Within PBEsol, CoPtNi3Al3 (Pm, #6) (sheared by +2.25% between the [001] and [010] axes) is found to have a density of states within about 0.2 eV of the Fermi energy of 0.588 states/eV per atom, an energy relative to the unstrained structure of 1.889 meV/atom and a τ of 2.261 GPa.
Within r²SCAN, ZrTa3Si4 (Pmmm, #47) is found to have a density of states within about 0.2 eV of the Fermi energy of 0.345 states/eV per atom.
LaCo2B2 (I4/mmm) was studied in WC, where its density of states within about 0.2 eV of the Fermi energy equals 0.441 states/eV per atom.
Within PBE, MoRu (P-6m2, #187) is found to have a density of states within about 0.2 eV of the Fermi energy of 0.893 states/eV per atom and an average Fermi velocity of 5.123 10⁵ m/s.